DFT results

1. combined attack of HF(aq) and H3O⁺(aq) that cleaves the Si–N bond in silicon nitride modeled as the cluster Si(NH2)F2-NHSiH3, 3 further explicit waters, etchant at 1 mol/L, its parts already together, associative path: PBE0-D3(BJ)/SMD//B3LYP-D4 (remark: this method missed its lab check) Gibbs energy of the reactant complex relative to the separated reactants (25 °C) 13.8 kJ/mol, Gibbs energy of the first transition state relative to the separated reactants (Si-O forms and H transfer, 25 °C) 28.4 kJ/mol, Gibbs energy of the first intermediate relative to the separated reactants (adduct, 25 °C) -18.8 kJ/mol, Gibbs energy of the second transition state relative to the separated reactants (3 H transfers, 25 °C) -17.0 kJ/mol, Gibbs energy of the second intermediate relative to the separated reactants (adduct, 25 °C) -23.2 kJ/mol, Gibbs energy of the third transition state relative to the separated reactants (H transfer, 25 °C) -21.9 kJ/mol
2. monoclinic (P21/c) HfO2 with Gd on 3.12% and Sc on 3.12% of cation sites and compensating vacancies on 1.56% of O sites, stress-free, one quasi-random Hf30GdScO63 cell: DFT-HSE06 (remark: not checked against measurements) mean optical permittivity 4.22
3. amorphous SiO2 (low density), one N2 molecule, at one cell's lowest site, centred 3.28 Å from the nearest atom of the undisturbed glass, closest contact N to O 3.17 Å: rev-vdW-DF2 on r2SCAN+rVV10 geometries (remark: not checked against measurements; the glass is a bond-switching model) solution energy (from the free gas, negative if bound) -0.22 eV
4. CuAl2 in I4/mcm, N bound to the Al vacancy, N next to 4 Al: DFT-r2SCAN shortest N-Al distance 1.87 Å, distance of N from the nearest ideal Al site (an occupied one) 1.70 Å, distance of N from the nearest vacated Al site 3.0 Å
5. reaction Ir(Cp)* + O* → Ir* + cyclo[CH(O)CHCHCHCH]* on Ir(211): RPBE//rev-vdW-DF2 (remark: this method puts whole depositions too far uphill) reaction energy (each species adsorbed separately) 0.97 eV
6. free-standing ZrO2 slab (parent phase: polar orthorhombic Pca21, orientation: (101), cation layers: 8), polar axis c, at +3% biaxial strain, bare: HSE06 on r2SCAN+rVV10 geometries (remark: not checked against measurements; it may have no barrier to the lower form; only metastable; the k-mesh can miss a band edge) electron affinity (from the bulk band edge, polarization's positive face) 1.08 eV, electron affinity (from the bulk band edge, polarization's negative face) 2.06 eV
7. pristine (100) surface of TiN, reaction HexSH → C6H13S* + H* (by S-H scission, with the H going to the surface's N; HexSH = hexanethiol), 1.16 nm² cell: RPBE//r2SCAN+rVV10 (remark: not checked against measurements) reaction energy (from the separated reactants to the adsorbed products) 0.39 eV
8. H interstitial in amorphous Ga-Zn-O (Ga:Zn = 2:1), 168-atom sample no. 3: HISS + transition-state theory with r2SCAN prefactors (remark: a learned potential made the glass; the activation energy is too high, to judge by measurements) log10 of the defect's diffusivity in cm²/s (at 100 °C, Fermi level at the conduction band minimum, with trapping at charge -1) -24.1, log10 of the defect's diffusivity in cm²/s (at 200 °C, Fermi level at the conduction band minimum, with trapping at charge -1) -19.3, log10 of the defect's diffusivity in cm²/s (at 300 °C, Fermi level at the conduction band minimum, with trapping at charge -1) -16.1, log10 of the defect's diffusivity in cm²/s (at 400 °C, Fermi level at the conduction band minimum, with trapping at charge -1) -13.8
9. H-terminated Si(100)-(2×1) (one H per dimer atom), O atom (in C10H14IrO4; bonded to C and Ir; one of 4 alike) of the adsorbed product of the step Si-H* + Ir(acac)3 → Si-Ir(acac)2* + Hacac, coverage 0.85 per nm²: HSE06 ΔSCF on r2SCAN+rVV10 geometries (remark: its lab check passed, but had no case like this; the product may have lower forms; less sure, as electrons probably drifted into a level that the hole pulls down) core-level O 1s binding energy (from the vacuum level of the adsorbate-free surface, calibrated to one measured line) 536.83 eV
10. O(2×2)/Ru(0001) surface with hcp-site O at 1/4 ML coverage, N atom (bonded to N, and to Ru of the surface) of intact adsorbed N2O, coverage 0.99 per nm²: PBEsol ΔSCF on r2SCAN+rVV10 geometries (remark: at best metastable, as a reacted form is lower) core-level N 1s binding energy (from the Fermi level, calibrated to one measured line) 400.47 eV
11. β-Si3N4(0001) with surface group densities of 6.0 nm⁻² for OH and 6.0 nm⁻² for NH, etch step (*N)2(*NH)Si(OH) + H2O(g) → (*N)2Si(OH)2···*NH2 (H2O adding across the Si-N back bond (to *NH), with a neighbouring group of the surface as the proton's relay), 1.50 nm² cell: RPBE//r2SCAN+rVV10 (remark: r2SCAN+rVV10 missed its lab check on barriers; the surface is metastable, as it has a lower form) activation barrier (from the adsorbed state) 2.17 eV, transition-state energy (relative to the separated reactants) 1.94 eV, reverse barrier 0.28 eV
12. B-Ta2O5, potassium incorporated on the tantalum sublattice, in the growth that favours it most, with chemical potentials relative to the elements of -3.67 eV for K and -8.07 eV for Ta: r2SCAN with HSE06 band edges (remark: not converged with the cell's size; not checked against measurements) formation energy with Fermi level at valence band top (charge -4) 15.22 eV
13. the gas-phase dissociative electron attachment e⁻ + NEt → H2CN⁻ + CH3, parent molecule: ethylnitrene: ωB97M-V//ωB97X-D3(BJ) (remark: not checked against measurements) thermochemical threshold energy at 0 K 0.48 eV
14. GaN (wurtzite), Sc content 33.3% of all cation sites, Sc in alternate (0001) layers only, stress-free, Ga32Sc16N48 cell: DFT (LDA) (remark: not checked against measurements) electromechanical coupling kt² 5.8 %
15. α-Fe, substitutional vanadium impurity: DFT-PBEsol (remark: the same calculation in RPBE missed its lab check) isotropic principal value of the elastic dipole (positive if it expands the crystal) 3.0 eV
16. a free-standing (001) film of 12 cation layers cut from polar orthorhombic (Pca21) Hf0.5Zr0.5O2, polar axis c, Hf and Zr in alternate planes, 1×2 cell, with 1 × (O²⁻ added on the positive face and O²⁻ taken off on the negative face) per 53 Å² cell: PBEsol on r2SCAN+rVV10 geometries (remark: not checked against measurements) surface energy (mean of both faces) 1.83 J/m², energy relative to the bulk monoclinic (P21/c) phase 308.1 meV per cation, energy of the crystal that it was cut from relative to the bulk monoclinic (P21/c) phase 55.8 meV per cation, vacuum level at the polarization's positive face minus that at its negative face -0.24 eV
17. diamond (C), substitutional cadmium impurity, charge -2: DFT-HSE06 (remark: from a small supercell, whose images affect the defect strongly) distance from Cd to C (the 4 nearest C) 1.90 Å, stretching force constant between Cd and C (the 4 nearest C) 28.5 eV/Å²
18. amorphous In-Ga-Zn-O (In:Ga:Zn = 2:1:1), O atom (neighbours Zn at 1.96 Å (which has 4 O), In at 2.10 Å (6 O), In at 2.12 Å (5 O), In at 2.30 Å (6 O)), defect-free, quenched sample 4, 1 eV broadening, energy scale calibrated to ZnO's measured peak: r2SCAN with a full core hole (remark: not checked against measurements; a learned potential made the glass) peak cross-section of the O K-edge absorption (1st of 2 peaks) 0.98 Mb, peak cross-section of the O K-edge absorption (2nd of 2 peaks) 0.88 Mb
19. amorphous In-Ga-Zn-O (In:Ga:Zn = 1:3:2), O atom (bonded to 1 In, 2 Ga and 1 Zn; to 2 Ga and 1 Zn without the defect; 2.41 Å from the defect) at an O vacancy holding one H (charge -1; as H on metal; the missing O was bonded to 2 In, 1 Ga and 1 Zn; nearest metals In at 2.0 Å, In at 2.2 Å, Ga at 2.2 Å, Zn at 2.3 Å and Ga at 3.5 Å): DFT-r2SCAN (remark: not checked against measurements; a learned potential made the glass; metals trap two of the electrons, and in HSE06 such forms are almost never as stable as charge +1; without the cell's charged background, about 0.2 eV higher per unit of positive charge; with the core hole its sign may differ) initial-state O 1s binding-energy shift (relative to its element's mean in the defect-free film) -0.03 eV, initial-state O 1s binding-energy shift (relative to the same atom without the defect) 0.29 eV
20. AlH(CH3)2Cl + RhCl2 → Al(CH3)2Cl + RhHCl2 reaction with all species adsorbed on Al/Rh-terminated RhAl(110): harmonic transition-state theory on RPBE//rev-vdW-DF2 (remark: a bond is so stretched that an adsorbate may be little more than its pieces; close to its periodic image, so may depend on the cell's size; only an estimate, as no saddle converged; further bonds break past the saddle) log10 of the forward rate constant in s⁻¹ (200 °C, per site at unit coverages) 3.1, log10 of the forward rate constant in s⁻¹ (300 °C, per site at unit coverages) 4.8, log10 of the forward rate constant in s⁻¹ (400 °C, per site at unit coverages) 6.1
21. reaction Rh(Me-amd)(CO)2(g) + N2H4(g) → Rh(s) + 4 HCN(g) + 2 CO(g) + 9/2 H2(g), Me-amd: N,N'-dimethylacetamidinate: CCSD(T) with measured sublimation enthalpies reaction enthalpy at 298 K 4.44 eV
22. antimony atom replacing tungsten in a free-standing 2H-WSe2 monolayer: DFT-HSE06 (remark: r2SCAN+rVV10 and HSE06 give different structures; such sites, shapes and spins missed their lab check) distance from the Sb atom to its nearest neighbour, Se (charge -1) 2.65 Å, Bader charge of the Sb atom (charge -1) 1.27 e
23. clean C54-TiSi2(001), reaction RuCpEt(CO)2 → C9H9O2Ru* + H* (by C-H scission; RuCpEt(CO)2 = dicarbonyl(cyclopentadienyl)(ethyl)ruthenium), 1.57 nm² cell, gas at 10 Pa: transition-state theory on r2SCAN+rVV10 (remark: this method missed its lab check on sticking probabilities; the slab has a lower form; with estimated vibrations) log10 of the reaction probability per collision (250 °C) 0.0
24. Nb2Se in C2/m, r2SCAN structure, axes b < c < a: r2SCAN + spin-orbit coupling + Boltzmann transport with a constant relaxation time (remark: the same calculation in r2SCAN missed its lab check on Hall coefficients for a constant mean free path) ordinary weak-field Hall coefficient at 295 K (negative if electron-like) (averaged over directions) -5.93 ×10⁻¹⁰ m³/C